- ScHf4S8 in R-3m: DFT-r2SCAN plasma frequency 3.81 eV, rms Fermi velocity 6.27 ×10⁵ m/s, resistivity times mean free path 22.0 ×10⁻¹⁶ Ω m², lowest plasma frequency 2.75 eV, highest plasma frequency 4.25 eV, resistivity times mean free path along best axis 17.7 ×10⁻¹⁶ Ω m²
- CuSc3Te2Y3 in P-62m: DFT-r2SCAN colour CIELAB (L*) 73, colour CIELAB (a*) 2, colour CIELAB (b*) 8, colour CIELAB (C*) 8